DFT results

LiF(100) surface, ligand transfer F* + SiH2Cl2 → Cl* + SiH2FCl, which hands Cl to a top Li atom (originally bonded to 5 F), 1.18 nm² supercell | r²SCAN+rVV10 (remark: the saddle may be that of another motion) | Cl-Li separation at the saddle point (bond formed in the reaction) 2.32 Å | Si-F separation at the saddle point (bond formed in the reaction) 1.65 Å | Si-Cl separation at the saddle point (bond broken in the reaction) 2.49 Å | F-Li separation at the saddle point (bond broken in the reaction) 3.62 Å | lower limit of the imaginary vibrational frequency at the transition state 67 1/cm